formula	system	method	shortest nonbonded O···Cl distance between adsorbate O and surface Cl [Å]	largest Δr(N–O) upon adsorption [Å]	largest change in N–N bond distance upon adsorption [Å]
N2O adsorbed on chlorinated m-HfO2(-111) (2.3 nm⁻² terminal Cl, 6.9 nm⁻² bridging Cl)	coverage 0.76 per nm², intact	r²SCAN+rVV10	3.19	0.003	-0.002